Simulation summary

According to PBEsol on HSE06 geometries, the point defect W_C in cubic C in Fd3̄m (charge +1, spin 1/2, about D2d symmetry, nucleus: C with 4 C at 1.53 to 1.56 Å, 2.97 Å from the atom with the most spin, mean of 4 alike) has an isotropic ¹³C hyperfine coupling constant of -1.41 MHz, a dipolar part of the ¹³C hyperfine interaction, (A∥ − A_iso)/2 of 0.53 MHz and an integrated spin magnetization in the atom's Voronoi volume of 0.000 electrons.
According to DD-PBE0 on HSE06 geometries, the C_Si-N_C associate in beta-SiC (3C polytype, charge 0, spin 1/2, about C3v symmetry, nucleus: C with 4 Si at 1.88 to 1.89 Å, 4.39 Å from the atom with the most spin, mean of 3 alike) has an isotropic ¹³C hyperfine coupling constant of 27.5 MHz, a dipolar part of the ¹³C hyperfine interaction, (A∥ − A_iso)/2 of 0.85 MHz and an integrated spin magnetization in the atom's Voronoi volume of 0.012 electrons.
According to r²SCAN on HSE06 geometries, the C_O-S_O associate in monoclinic HfO₂ (charge +1, spin 1/2, on the O site with 3 Hf at a mean 2.08 Å and the O site with 3 Hf at a mean 2.08 Å, about C1 symmetry, nucleus: C with 1 S at 1.72 Å and 3 Hf at 2.20 to 2.37 Å, part of the defect and with the most spin) (remark: in a test radical the isotropic part was over 25% off the all-electron value) has an isotropic ¹³C hyperfine coupling constant of 107 MHz and a dipolar part of the ¹³C hyperfine interaction, (A∥ − A_iso)/2 of 59.2 MHz.